1. adsorbate-free W (110) facet, surface W atom (bonded to 10 W, and to In of the adsorbate; level with the adsorbate-free surface's top heavy atom; one of 3 alike) beside reacted InCl3 (split into In (on W) and 3 × Cl (on W)), at a coverage of 0.88/nm²: PBEsol ΔSCF on r2SCAN+rVV10 geometries (remark: its lab check passed, but had no case like this; other products may be lower) BE(W 4f7/2) relative to the Fermi edge with single-line experimental calibration 31.04 eV, W 4f7/2 core-level shift with respect to the substrate line -0.35 eV